With r2SCAN+rVV10//rev-vdW-DF2, we obtain for Al(iPr-amd)Cl2 adsorbed on Al/Cu-terminated η2-CuAl(001) (axes b < c < a) (iPr-amd: N,N'-diisopropylacetamidinate) (remark: the same calculation in rev-vdW-DF2 missed its lab check on binding energies) an adsorption free energy in the harmonic approximation at 200 °C and 10 Pa of -0.29 eV, an adsorption free energy in the harmonic approximation at 300 °C and 10 Pa of 0.02 eV and an adsorption free energy in the harmonic approximation at 400 °C and 10 Pa of 0.33 eV.
Calculations on CO adsorbed on Al-terminated NiAl(100) with optB88-vdW//rev-vdW-DF2 (remark: the same calculation in rev-vdW-DF2 missed its lab check on binding energies) yield an adsorption free energy in the harmonic approximation at 200 °C and 10 Pa of -0.61 eV, an adsorption free energy in the harmonic approximation at 300 °C and 10 Pa of -0.35 eV and an adsorption free energy in the harmonic approximation at 400 °C and 10 Pa of -0.10 eV.